the reaction CoH(PF2)(PF3)2* → CoH(PF3)2* + PF2* on Al/Co-terminated CoAl(110) by rev-vdW-DF2 (remark: the program warned about an electronic state) -> d_TS(Co-P), breaking bond 3.66 Å, magnitude of the imaginary frequency at the transition state in the rigid-slab approximation 45 cm-1, net Bader charge on the adsorbate in the activated complex -1.24 e, ZPE correction to E_a,fwd -0.03 eV